crystal & symmetry & measured & method & remark & energy of formation [eV per atom] \\
\hline
CdGeTi2O6 & R3, no. 146 & - & SevenNet-l3i5 (machine-learned potential) & - & -2.23 \\
InAl3AsBi3 & Cm, no. 8 & - & WC & doubtful: it includes the strain energy of another functional's geometry & -0.01 \\
MoTaSe4 & P-6m2 & - & r2SCAN+rVV10 & doubtful: it includes the strain energy of another functional's geometry & -0.82 \\
MnNi2Si & P42/mmc, no. 131 & - & DFT (PBEsol) & not the ground state & -0.30 \\
ordered GaSbSe1.5Te1.5 & Cm, no. 8 & - & PBE+D3(BJ) & - & -0.20 \\
ordered WSe1.5Te0.5 & P-3m1, no. 164 & - & PBE+D3(BJ) & - & -0.42 \\
Fe3Si & Fm-3m, no. 225 & formation enthalpy -93.8 kJ/mol (298 K) & DFT (PBEsol) & - & -0.39 \\
Fe5Co2PdNi2 & P4/mmm, no. 123 & - & DFT (PBEsol) & - & 0.05 \\
half-Heusler YNiSb & - & - & DFT-LDA & - & -0.99 \\
Ti4ZnPbC2 & P-6m2, no. 187 & - & DFT (PBEsol) & doubtful: it includes the strain energy of another functional's geometry & -0.62 \\
K2Au2I3Cl3 & Fmm2 & - & DFT (PBE) & - & -0.89 \\
TaTiCSi & R3m, no. 160 & - & DFT (PBEsol) & doubtful: it includes the strain energy of another functional's geometry & -0.64 \\